| Compound | Symmetry | Case | Functional | Result |
|---|---|---|---|---|
| zinc gallium sulfide | Cccm | - | PET-OMat-S (machine-learned potential) | volume per atom 20.4 Å3/atom |
| Ba-Zr-Al compound BaZrAl₈ | C2/m | under uniaxial strain of +1.2% in the [010] direction | r2SCAN | electronic density of states near the Fermi level (within about 0.2 eV) 0.346 states/eV per atom; uniaxial stress σ (positive in tension) 0.977 GPa |
| Ga₃TeS₂ | - | 2D form, uniaxially strained in-plane by +3%, normal to a shortest lattice vector | PBEsol | ionisation energy 5.61 eV |
| Au5CuSn2 | Pmm2 | - | PBE | volume per atom 19.4 Å3/atom |